{"formula": "antiparallel bilayer of GaSe-type AlSe on ZrS2 midway between AbC AccA and AbC BaaB stacking", "case": "registry given bottom first, anions in caps, strained to a shared lattice constant a", "xc": "HSE06-D3(BJ) on r²SCAN+rVV10 geometries", "remark": "not checked against measurements", "electrostatic potential step Δφ across the slab (vacuum above minus below) [mV]": 32.5}
{"formula": "beta-silicon nitride", "case": "Si-site Nb (NbSi), charge 0, spin 1/2, about Cs symmetry, nucleus: Si with 4 N at 1.70 to 1.73 Å, 3.2 Å from the atom with the most spin", "xc": "DD-PBE0 on HSE06 geometries", "spin-up minus spin-down electron count in the atom's Voronoi cell [electrons]": 0.007}
{"formula": "gas-phase ion-pair formation e⁻ + MgCp2(NH3) → MgCp2⁻ + NH3⁺ + e⁻", "xc": "ωB97M-V//ωB97X-D3(BJ)", "remark": "not checked against measurements", "thermochemical onset at 0 K [eV]": 10.91}
{"formula": "aluminum nitride (AlN)", "case": "Al-site Li complexed with Al-site Ti (LiAl–TiAl), charge 0, spin 1/2, about Cs symmetry, nucleus: N with 4 Al at 1.89 to 1.90 Å, 2.89 Å from the atom with the most spin", "xc": "DFT-HSE06", "¹⁴N isotropic hyperfine coupling constant [MHz]": 3.60, "dipolar hyperfine coupling T of ¹⁴N (A∥ = A_iso + 2T) [MHz]": 2.51, "¹⁴N nuclear quadrupole coupling constant [MHz]": 0.20, "asymmetry parameter of the electric-field-gradient (EFG) tensor": 0.28, "spin-up minus spin-down electron count in the atom's Voronoi cell [electrons]": 0.043, "atomic s spin population ρ_s (PAW sphere) [electrons]": 0.002}
{"formula": "bare Al(111)", "case": "C atom (bonded to 3 F and C; one of 2 alike) of intact adsorbed hexafluoroacetylacetone (enol), coverage 0.91 per nm²", "xc": "RPBE ΔSCF on r²SCAN+rVV10 geometries", "remark": "its lab check passed, but had no case like this", "C 1s binding energy (referenced to the Fermi level, calibrated to one measured line) [eV]": 291.77}
{"formula": "rock salt-type ZnO:Co (8.33% of cations)", "case": "fully relaxed Zn44Co4O48 supercell, one special quasi-random structure", "xc": "DFT (LDA)", "remark": "not checked against measurements", "lattice parameter a [Å]": 4.206}
{"formula": "aluminum arsenide (AlAs)", "case": "As-site O complexed with As-site O (OAs–OAs), charge +2, C2v symmetry, local vibrational mode: the 4th highest of 10 found about its light atoms, shared by the defect's O and O", "xc": "DFT-r2SCAN", "remark": "further local modes may be missing", "change in harmonic vibrational wavenumber when oxygen-18 replaces both oxygen-16 atoms of the defect [1/cm]": -16.6}
{"formula": "first transition state (TS1) of Si–Ge bond cleavage by H2O, assisted by NH3, in the Si(GeH3)2(OH)-GeH3 cluster model of SiGe in water", "case": "3 further explicit waters, etchant at 1 mol/L, direct path with no adduct; at this point: Si-O forms, Si-Ge breaks and H transfer", "xc": "B3LYP-D4/C-PCM", "Si–Ge distance to the leaving group [Å]": 2.585, "magnitude of the imaginary vibrational frequency [1/cm]": 688, "Si···O distance for the bond being formed [Å]": 1.896, "angle θ between the incipient bond and the bond to the leaving group (LG) [deg]": 180}
{"formula": "Ni2Si", "sg": "Pnma", "case": "Li on Si's site, rich limits set by the pure elements or spontaneous vacancies, ignoring other compounds", "xc": "DFT-r2SCAN", "remark": "not checked against measurements", "solution energy of Li under Ni-rich conditions, relative to bulk Li [eV]": -0.62, "solution energy of Li under Si-rich conditions, relative to bulk Li [eV]": 0.96}
{"formula": "clean (101)-oriented anatase-type TiO2 surface", "case": "surface Ti atom (bonded to 5 O, and to O of the adsorbate; 0.7 Å below the adsorbate-free surface's top heavy atom) beside intact adsorbed H2O, 0.86 nm⁻² coverage", "xc": "r²SCAN+rVV10", "min. Ti-O bond distance [Å]": 1.82, "d_max(Ti–O) [Å]": 2.07, "Ti–O bond length to the adsorbate [Å]": 2.25}
{"formula": "Ru(0001)/ZrO2(100)/Ru(0001) heterostructure in short circuit with ZrO2 in the P42/nmc phase", "case": "8 cation planes thick, clamped to the polar phase's lattice, pseudocubic indices, fourfold axis in the plane along the polar phase's long axis, hcp Ru strained to fit the film, abrupt single-domain model, at the narrower of its two interfaces", "xc": "r²SCAN+rVV10", "remark": "not checked against measurements; the electrode is strained by up to 5.5%; the film's middle turned polar; the film reconstructed here", "interfacial separation (outermost film cations to first electrode plane) [Å]": 2.81, "buckling of the interfacial electrode plane [Å]": 0.16, "area-normalized Bader charge of the adjacent half-electrode [e/nm²]": 0.16, "average net charge on the film's outermost oxygen atoms from Bader analysis [e]": -1.19, "maximum O–cation rumpling at the film's termination (positive for O outward) [Å]": 1.16}
{"formula": "TiN(111), with a full layer of O in the places of the next N, and H on one O in three", "case": "band of the O-H stretch of OH bonded to three Ti (4 modes per cell), 0.9 nm² cell", "xc": "r²SCAN+rVV10", "remark": "not checked against measurements; an idealized termination", "infrared band strength per cell for out-of-plane polarisation [km/mol]": 180}